Compound, Symmetry, Functional, ΔE_f [eV/atom]
LiRhH8, I-4, r2SCAN+D4, 0.0